DFT results

Within HSE06 ΔSCF on r2SCAN geometries, a magnesium–boron defect pair (Mg$_{Ga}$–B$_{Ga}$) in GaAs (charge -1, atom: B with 4 As at 2.13 to 2.18 Å, part of the defect) (remark: such values missed their lab check, which had only other elements; one k-point can split like atoms by about 0.3 eV) is found to have a B 1s core-level binding energy shift relative to substitutional B on the Ga site in charge state 0 of -0.30 eV.
Bi on B's site in cubic BAs [F-43m] (charge 0, atom: B with 4 As at 2.04 to 2.08 Å, 3.6 Å from the defect) was studied in HSE06 ΔSCF on r2SCAN geometries (remark: such values missed their lab check, which had only other elements; one k-point can split like atoms by about 0.3 eV), where its E$_B$(B 1s) − E$_B$(B 1s, perfect crystal) equals 0.15 eV.
Within r2SCAN ΔSCF, B on C's site next to Cl on C's site in 4H-SiC [P63mc] (4H polytype, charge 0, on the C site with 4 Si at 1.88 to 1.90 Å and the C site with 4 Si at 1.89 Å, atom: B with 4 Si at 1.85 to 1.93 Å, part of the defect) (remark: such values missed their lab check, which had only other elements) is found to have a B 1s core-level binding energy shift relative to substitutional B on the Si site in charge state -1 of -3.13 eV, a B 1s BE shift due to initial-state effects, relative to the B-on-Si defect at q = -1 of -2.92 eV and a B 1s XPS shift due to final-state effects (referenced to boron substituting for silicon in the -1 charge state) of -0.21 eV.
A B atom (in B2H6; bonded to 3 H, and to O of the surface) of reacted B2H6 (rearranged) on hydroxylated hexagonal La$_2$O$_3$(0001) (10.0 OH/nm²) (areal coverage of 0.83 per square nanometer) was studied in r2SCAN ΔSCF on r2SCAN+rVV10 geometries (remark: not checked against measurements; one of several forms of this termination; the surface is metastable, as it has a lower form; other products may be lower; a little less sure, as it converged slowly), where its B 1s CLS vs. the B site with 4 H and one B as bonded neighbors in gas-phase B$_2$H$_6$ equals -3.09 eV and its relaxation contribution to the B 1s chemical shift, referenced to boron bonded to 4 H and one B in the free B$_2$H$_6$ molecule equals -1.88 eV.